Boltzmann equation in the hybrid HSE06, with Mn's mass set to 40.1 predicts that Ca3MnO4 in C2/m (temperature: 300, mass of: Mn, mass: 40.1) has an average phonon linewidth-to-frequency ratio at room temperature from the HSE06 Boltzmann transport equation with the mass of one element altered of 4.50 %, a coherence fraction κC/κL at room temperature (HSE06 phonon BTE, one element's mass changed) of 12.00 %, a 4ph share of the total scattering rate of heat-carrying phonons at room temperature (HSE06 phonon BTE, mass substitution on one element) of 19.0 % and a MFP above which phonons carry half of the heat at room temperature (HSE06 Boltzmann transport, mass of one element altered) of 9.1 nm.

Boltzmann equation in the hybrid HSE06, with Rh's mass set to 45 gives NiRhTeO6 in P4_2nm, No. 102 (temperature: 300, mass of: Rh, mass: 45.0) an average phonon linewidth-to-frequency ratio at room temperature from the HSE06 Boltzmann transport equation with the mass of one element altered of 0.76 %, a coherence fraction κC/κL at room temperature (HSE06 phonon BTE, one element's mass changed) of 1.06 %, a 4ph share of the total scattering rate of heat-carrying phonons at room temperature (HSE06 phonon BTE, mass substitution on one element) of 2.6 % and a MFP above which phonons carry half of the heat at room temperature (HSE06 Boltzmann transport, mass of one element altered) of 106.1 nm.

Boltzmann equation in the hybrid HSE06, with Sr's mass set to 300 gives SrV4O9 in P4/n, No. 85 (temperature: 300, mass of: Sr, mass: 300.0) an average phonon linewidth-to-frequency ratio at room temperature from the HSE06 Boltzmann transport equation with the mass of one element altered of 1.45 %, a coherence fraction κC/κL at room temperature (HSE06 phonon BTE, one element's mass changed) of 8.88 %, a 4ph share of the total scattering rate of heat-carrying phonons at room temperature (HSE06 phonon BTE, mass substitution on one element) of 8.2 % and a MFP above which phonons carry half of the heat at room temperature (HSE06 Boltzmann transport, mass of one element altered) of 36.7 nm.

Boltzmann equation in the hybrid HSE06, with Nb's mass set to 184 gives CuNbO3F in P-1 (temperature: 300, mass of: Nb, mass: 184.0) an average phonon linewidth-to-frequency ratio at room temperature from the HSE06 Boltzmann transport equation with the mass of one element altered of 2.12 %, a coherence fraction κC/κL at room temperature (HSE06 phonon BTE, one element's mass changed) of 6.28 %, a 4ph share of the total scattering rate of heat-carrying phonons at room temperature (HSE06 phonon BTE, mass substitution on one element) of 12.2 % and a MFP above which phonons carry half of the heat at room temperature (HSE06 Boltzmann transport, mass of one element altered) of 32.6 nm.

Boltzmann equation in the hybrid HSE06, with Cu's mass set to 127.1 predicts that RbGd2CuS4 in Cmcm, No. 63 (temperature: 300, mass of: Cu, mass: 127.1) has an average phonon linewidth-to-frequency ratio at room temperature from the HSE06 Boltzmann transport equation with the mass of one element altered of 2.46 %, a coherence fraction κC/κL at room temperature (HSE06 phonon BTE, one element's mass changed) of 5.90 %, a 4ph share of the total scattering rate of heat-carrying phonons at room temperature (HSE06 phonon BTE, mass substitution on one element) of 10.8 % and a MFP above which phonons carry half of the heat at room temperature (HSE06 Boltzmann transport, mass of one element altered) of 35.1 nm.